Calculated properties

Calculations on a Ga atom (bonded to 5 O; 3.42 Å from the defect) at interstitial H (charge -1; as a hydroxyl; nearest metals Ga at 2.3 Å, Ga at 2.6 Å, In at 2.9 Å, Ga at 2.9 Å and Zn at 3.0 Å) in amorphous InGaZnO4 (cooled at 270 K/ps) with LAK on r2SCAN geometries (remark: such values missed their lab check; a learned potential made the glass; metals trap two of the electrons, and in HSE06 such forms are almost never as stable as charge +1; includes a lasting rearrangement of the glass) yield a ⁷¹Ga quadrupolar coupling constant C_Q of 15.5 MHz.